- Hf3ZrO8 (I-42m), neutral O vacancy (next to 1 Hf and 1 Zr), 24-atom cell: r²SCAN calculated widest gap in the density of states around E$_{F}$ 2.654 eV, calculated highest occupied to lowest unoccupied eigenvalue gap 1.274 eV